{"formula": "4-atom Ni cluster on the clean buckled-dimer Si(100)-p(2×2) surface", "case": "not reacted with the substrate", "xc": "rev-vdW-DF2", "remark": "the same calculation in r2SCAN+rVV10 missed its lab check; an atom lies within the surface; may include a change of the surface itself; the lowest form lies wholly beneath the top layer; rests on an intact structure that is metastable against reacting with the surface; the flat form may be barely stable, or a saddle; the flat form isn't level", "energy of the heaped or upright form less the flat-lying form [eV]": 1.47}
{"formula": "a 5-atom Mn cluster on θ-TaN(0001), with a full layer of NH in the places of the next N", "case": "unreacted with the surface", "xc": "r2SCAN+rVV10", "remark": "this method missed its lab check; rests on an intact structure that is metastable against reacting with the surface; the program warned about an electronic state; the slab's magnetism may be an artefact; an idealized termination; the flat form isn't level", "energy of the heaped or upright form less the flat-lying form [eV]": 1.52}
{"formula": "a 4-atom Fe cluster on bare β-Si3N4(0001)", "case": "unreacted with the surface", "xc": "r2SCAN+rVV10", "remark": "this method missed its lab check; an atom lies within the surface; the surface is metastable, as it has a lower form", "energy of the heaped or upright form less the flat-lying form [eV]": -0.17}
{"formula": "Rh_n (n = 6) on an α-cristobalite SiO2(101) slab carrying 4.9 surface NH2 groups/nm²", "case": "not reacted with the substrate", "xc": "HSE06+D3(BJ)//r2SCAN+rVV10", "remark": "the same calculation in r2SCAN+rVV10 missed its lab check; may include a change of the surface itself; the surface is metastable, as it has a lower form; the flat form isn't level", "energy of the heaped or upright form less the flat-lying form [eV]": -1.47}